compound	symmetry	theory	Ta 5d orbital occupancy per atom	centre of gravity of the occupied Ta 5d states with respect to the Fermi energy [eV]	Nb 4d orbital occupancy per atom	centre of gravity of the occupied Nb 4d states with respect to the Fermi energy [eV]	Pd 4d orbital occupancy per atom	centre of gravity of the occupied Pd 4d states with respect to the Fermi energy [eV]
Ta4Nb3Pd	P4/mmm	r2SCAN meta-GGA	3.9	-1.91	4.3	-1.81	9.1	-4.12